DFT results

Ga2Al2As3Bi (space group Pm) (-1.5% biaxial strain in the (001) plane) was studied in PBE, where its longest distance from Ga to its first shell of neighbours equals 2.663 Å and its strain normal to the (001) plane equals 0.743 %. Within PBEsol, GaFe2 (space group Cmmm, No. 65) (under 9 GPa) is found to have a longest distance from Ga to its first shell of neighbours of 2.611 Å and a change in volume of -4.655 %. Within PBE, Ga3As2Sb (space group Cm) (-0.8% uniaxial strain along [001]) is found to have a longest distance from Ga to its first shell of neighbours of 2.654 Å and a mean transverse strain of 0.187 %. Al2GaRu2Pt (space group Cmmm, No. 65) (under 10 GPa) was studied in PBE, where its longest distance from Ga to its first shell of neighbours equals 2.590 Å and its change in volume equals -4.381 %. GaAlIn2O6 (space group Cm, No. 8) ((001) plane strained biaxially by -1.6%) was studied in PBEsol, where its longest distance from Ga to its first shell of neighbours equals 1.936 Å and its strain normal to the (001) plane equals 0.713 %. Within PBEsol, Al2Ga2PSb3 (space group Pm, No. 6) ((001) plane strained biaxially by +2.25%) is found to have a longest distance from Ga to its first shell of neighbours of 2.716 Å and a strain normal to the (001) plane of -1.467 %. VGaC2 (space group Cm, No. 8) ((001) plane strained biaxially by +3%) was studied in PBEsol, where its longest distance from Ga to its first shell of neighbours equals 2.105 Å and its strain normal to the (001) plane equals -2.845 %. Within PBEsol, Ga3AlN2As2 (space group Cmm2) (-1% biaxial strain in the (001) plane) is found to have a longest distance from Ga to its first shell of neighbours of 2.059 Å and a strain normal to the (001) plane of 1.197 %. Within LDA, GaYBa2Te5 (space group Cmc2_1, No. 36) is found to have a longest distance from Ga to its first shell of neighbours of 2.703 Å. TaGa (space group Cmmm, No. 65) ([010] axis strained uniaxially by -3%) was studied in PBE, where its longest distance from Ga to its first shell of neighbours equals 3.002 Å and its mean transverse strain equals 1.123 %. Within PBEsol, ScGaSi2O7 (space group C2) (at 10 GPa) is found to have a longest distance from Ga to its first shell of neighbours of 2.021 Å and a change in volume of -5.419 %. Within PBEsol, AlGaZnO4 (space group Imma, No. 74) ((001) plane strained biaxially by +0.5%) is found to have a longest distance from Ga to its first shell of neighbours of 1.996 Å and a strain normal to the (001) plane of -0.561 %. Ga2PAs (space group Pmc21) (+1.2% uniaxial strain along [010]) was studied in PBE, where its longest distance from Ga to its first shell of neighbours equals 2.495 Å and its mean transverse strain equals -0.239 %. GaAlP2 (space group Cm) (-0.8% biaxial strain in the (001) plane) was studied in PBEsol, where its longest distance from Ga to its first shell of neighbours equals 2.356 Å and its strain normal to the (001) plane equals 0.636 %. Within PBE, KYGa2Sb2 (space group Pmm2) (at 3 GPa) is found to have a longest distance from Ga to its first shell of neighbours of 2.733 Å and a change in volume of -9.477 %. Al5GaAs6 (space group Cm, No. 8) ([100] axis strained uniaxially by +2%) was studied in PBE, where its longest distance from Ga to its first shell of neighbours equals 2.522 Å and its mean transverse strain equals -0.500 %. ordered Ga0.2Al0.8P (space group Imm2, No. 44) ([010] axis strained uniaxially by -0.5%) was studied in r²SCAN, where its longest distance from Ga to its first shell of neighbours equals 2.369 Å. Au2InGaO4 (space group C2/m) (-2% uniaxial strain along [001]) was studied in r²SCAN, where its longest distance from Ga to its first shell of neighbours equals 2.044 Å and its mean transverse strain equals 0.552 %. lithium tetrachlorogallate (space group C2/m, No. 12) ([010] axis strained uniaxially by +1.5%) was studied in PBE+D3(BJ), where its longest distance from Ga to its first shell of neighbours equals 2.471 Å and its mean transverse strain equals -0.350 %. GaAlSc3N5 (space group Imm2, No. 44) ((010) plane strained biaxially by +2.25%) was studied in PBE, where its longest distance from Ga to its first shell of neighbours equals 2.236 Å and its strain normal to the (010) plane equals -1.599 %. GaZnHgSb2 (space group P2/m, No. 10) (under 2 GPa) was studied in PBE, where its longest distance from Ga to its first shell of neighbours equals 3.103 Å and its change in volume equals -4.980 %. elemental gallium-I ([010] axis strained uniaxially by +2.4%) was studied in PBEsol, where its longest distance from Ga to its first shell of neighbours equals 2.774 Å and its mean transverse strain equals -0.460 %. GaInPSb (space group Pm, No. 6) ((001) plane strained biaxially by +0.75%) was studied in PBE, where its longest distance from Ga to its first shell of neighbours equals 2.713 Å and its strain normal to the (001) plane equals -0.515 %.